Computed values

PbZnTe2 (P63mc), sheet, 2 layers by PBE+D3(BJ) => mean distance to the nearest neighbour 2.764 Å, height between the outermost atoms 13.62 Å, mean spacing of the layers 8.404 Å
ordered Zr0.5Ti0.5Se2 (P2/m, no. 10), isolated sheet, 2-layer-thick film by PBE+D3(BJ) => mean distance to the nearest neighbour 2.588 Å, height between the outermost atoms 9.212 Å, mean spacing of the layers 5.989 Å
Ga1 Se2 Tl1 (I4/mcm, no. 140), (100) slab, 3.9-Å-thick slab by LDA => mean distance to the nearest neighbour 2.604 Å, distance between the film's outermost nuclei 2.489 Å, shortest distance between two atoms 2.420 Å
As1 Cd1, slab model of the (010) surface, approximately 8 Å thick, with Bi on the outermost As sites by PBEsol => mean distance to the nearest neighbour 2.698 Å, height between the outermost atoms 6.782 Å, distance from a replaced site to the nearest atom of the rest of the film 2.788 Å
Ge2 Ni1 Pt1 (Pmn21, no. 31), (100) slab, 5.4-Å-thick slab by r2SCAN => mean distance to the nearest neighbour 2.369 Å, distance between the film's outermost nuclei 3.614 Å, shortest distance between two atoms 2.298 Å
B2 Fe1 Ni1 (Pmn21, no. 31), (100) slab, 7.7-Å-thick slab by PBE (remark: doubtful) => mean distance to the nearest neighbour 1.936 Å, distance between the film's outermost nuclei 6.182 Å, shortest distance between two atoms 1.789 Å
TaWSe4 (C2/m), sheet, 1 layer by PBE+D3(BJ) => mean distance to the nearest neighbour 2.558 Å, height between the outermost atoms 3.407 Å, lattice constant a 3.366 Å, lattice constant b 5.843 Å
3R graphite (C), isolated sheet, thickness 1 layer by rVV10 => mean distance to the nearest neighbour 1.426 Å, height between the outermost atoms 0.000 Å, lattice constant a 2.470 Å
B2 Cr1 Mo1 (I41md, no. 109), (110) slab, 6.4-Å-thick slab by PBE (remark: doubtful) => mean distance to the nearest neighbour 1.964 Å, distance between the film's outermost nuclei 5.298 Å, shortest distance between two atoms 1.731 Å
Pb2SSe (R-3m), (11-20) surface, 8.6 Å film by PBE => mean distance to the nearest neighbour 2.786 Å, distance between the film's outermost nuclei 6.494 Å, shortest distance between two atoms 2.747 Å
Al4 Ti1, slab model of the (100) surface, approximately 11 Å thick, {210} in cubic notation, with gallium replacing the outermost aluminum by PBE => mean distance to the nearest neighbour 2.734 Å, height between the outermost atoms 10.17 Å, distance from a replaced site to the nearest atom of the rest of the film 2.762 Å
ordered GaSe0.5S0.5 (R3m, no. 160), isolated sheet, 2-layer-thick film by PBE+D3(BJ) => mean distance to the nearest neighbour 2.420 Å, height between the outermost atoms 12.57 Å, mean spacing of the layers 7.842 Å
Al1 N1 (P-6m2, no. 187), isolated sheet, 4-layer-thick film by rVV10 => mean distance to the nearest neighbour 1.814 Å, height between the outermost atoms 9.062 Å, mean spacing of the layers 3.015 Å
C1 N1 Zr2 (R-3m, no. 166), (11-20) slab, 8.2-Å-thick slab by PBEsol => mean distance to the nearest neighbour 2.203 Å, distance between the film's outermost nuclei 6.477 Å, shortest distance between two atoms 2.157 Å
Hf1 S6 Sn2 (C2/m, no. 12), isolated sheet, thickness 1 layer by PBE+D3(BJ) => mean distance to the nearest neighbour 2.562 Å, height between the outermost atoms 2.973 Å, lattice constant a 3.641 Å, lattice constant b 19.04 Å
C1 Nb1 Ta1 (P3m1, no. 156), (11-20) slab, 4.7-Å-thick slab by PBE => mean distance to the nearest neighbour 2.105 Å, distance between the film's outermost nuclei 2.998 Å, shortest distance between two atoms 2.071 Å